DFT results

β-Ga<sub>2</sub>O<sub>3</sub>, (Fe<sub>Ga</sub>–Ca<sub>Ga</sub>) defect complex, charge -1, spin 5/2, on the Ga site with 6 O at a mean 2.00 Å and the Ga site with 6 O at a mean 2.00 Å, about C1 symmetry, nucleus: Ga with 4 O at 1.80 to 1.86 Å, 3.33 Å from the atom with the most spin by DD-PBE0 on HSE06 geometries (remark: the isotropic part lacks core polarization) => isotropic ⁶⁹Ga hyperfine coupling a 12.3 MHz, axial ⁶⁹Ga hyperfine coupling b (A∥ = a + 2b) 1.17 MHz
wurtzite GaN [P63mc], Ir on Ga's site, charge 0, spin 1, about Cs symmetry, nucleus: Ga with 4 N at 1.94 to 1.96 Å, 3.22 Å from the atom with the most spin, mean of 2 alike by DD-PBE0 on HSE06 geometries (remark: the isotropic part lacks core polarization) => isotropic ⁶⁹Ga hyperfine coupling a 30.1 MHz, axial ⁶⁹Ga hyperfine coupling b (A∥ = a + 2b) 1.79 MHz
zincblende GaAs, (V<sub>As</sub>–Zn<sub>Ga</sub>) defect complex, charge +1, spin 1/2, about Cs symmetry, nucleus: Ga with 4 As at 2.45 to 2.47 Å, 4.03 Å from the atom with the most spin, mean of 2 alike by DD-PBE0 on HSE06 geometries (remark: this charge is never the stable one; the isotropic part lacks core polarization) => isotropic ⁶⁹Ga hyperfine coupling a 51.9 MHz, axial ⁶⁹Ga hyperfine coupling b (A∥ = a + 2b) 4.21 MHz